DFT results

When FeMg3B8 (space group Cmmm, no. 65) is calculated with MS2, the electronic density of states near the Fermi level (within about 0.4 eV) is 0.263 states/eV per atom, the spin polarisation in the vicinity of the Fermi level is 9.60 % and the maximum atom-resolved spin moment is 1.432 μ_B.
When a neutral Au antisite on the Co site (Au_Co) in CoAuAs2 (space group P-3m1, no. 164) (36-atom cell) is calculated with PBE, the electronic density of states near the Fermi level (within about 0.4 eV) is 0.633 states/eV per atom.
When NiAl (space group R-3m) is calculated with PBEsol, the electronic density of states near the Fermi level (within about 0.4 eV) is 0.511 states/eV per atom.
When a neutral missing Al atom (V_Al) in AlInNSb (space group P3m1, no. 156) (36-atom cell) is calculated with PBEsol, the electronic density of states near the Fermi level (within about 0.4 eV) is 0.223 states/eV per atom.
When PbMgLi2 (space group Fm-3m, no. 225) is calculated with PBEsol (remark: doubtful), the electronic density of states near the Fermi level (within about 0.4 eV) is 0.221 states/eV per atom.
We ran revPBE on a neutral Si antisite on the Mo site (Si_Mo) in CoMoSi (space group F-43m, no. 216) (24-atom cell) (remark: doubtful) and found that its electronic density of states near the Fermi level (within about 0.4 eV) is 0.881 states/eV per atom.
When a neutral missing Ti atom (V_Ti) in NbTiSi4 (space group Amm2, no. 38) (30-atom cell) is calculated with vdW-DF-cx, the electronic density of states near the Fermi level (within about 0.4 eV) is 0.331 states/eV per atom.
We ran PBE on substitutional Cl on the P site (Cl_P) in In2TeP (space group R-3m, no. 166) (1 in 7) and found that its electronic density of states near the Fermi level (within about 0.4 eV) is 0.281 states/eV per atom.
When BaSrRu2O6 (space group Imm2) is calculated with r²SCAN, the electronic density of states near the Fermi level (within about 0.4 eV) is 0.292 states/eV per atom, the spin polarisation in the vicinity of the Fermi level is -73.78 % and the maximum atom-resolved spin moment is 1.129 μ_B.
When a neutral native C interstitial (C_i) in Zr4CN3 (space group Pm-3m, no. 221) (32-atom cell) is calculated with r²SCAN, the electronic density of states near the Fermi level (within about 0.4 eV) is 0.250 states/eV per atom.
We ran LDA on O substituting for C (site 2 of 3) in TiNb5C3N3 (space group Cm) (16.7% O) and found that its electronic density of states near the Fermi level (within about 0.4 eV) is 0.384 states/eV per atom.
We ran rev-vdW-DF2 on Sb substituting for W in NbWS3Se (space group P3m1) (1 in 4) (remark: doubtful) and found that its electronic density of states near the Fermi level (within about 0.4 eV) is 0.509 states/eV per atom.